First-principles data

hydroxylated monoclinic HfO2(-111), with 2.3 terminal OH and 2.3 bridging OH per nm², C atom (in C2H6GaO; bonded to 3 H and C) of the adsorbed product of the step O-GaEt2* + H2O → O-GaEt(OH)* + C2H6 (earlier: GaEt3 binds at O-H and loses Et as C2H6), coverage 0.76 per nm² by PBEsol ΔSCF on r2SCAN+rVV10 geometries (remark: not checked against measurements; the product may have lower forms) -> C 1s core-level shift (CLS) referenced to the C atom with 3 H and one C as neighbors in an isolated GaEt3 molecule -0.21 eV
clean β-Si3N4(0001) slab, C atom (in C8H12Pt; bonded to 3 H and Pt; C-Pt 2.05 Å) of reacted Pt(MeCp)Me3 (split into C9H15Pt (on N and Si) and H (on N)), at a coverage of 0.67/nm² by HSE06 ΔSCF on r2SCAN+rVV10 geometries (remark: not checked against measurements; the surface is metastable, as it has a lower form; other products may be lower) -> core-level C 1s binding-energy shift (relative to C bonded to 3 H and Pt in gaseous Pt(MeCp)Me3) 0.32 eV